Ca3Rh2Bi3 in P4/mmm
functional: Meep, on r²SCAN+rVV10
photomask dense-line image contrast: 93.5 %
mask's best-focus shift between two pitches: 8.1 nm

Sr<sub>9</sub>Pb<sub>3</sub>N<sub>2</sub> in P-3m1
functional: Meep, on r²SCAN
photomask dense-line image contrast: 95.7 %
mask's best-focus shift between two pitches: 15.0 nm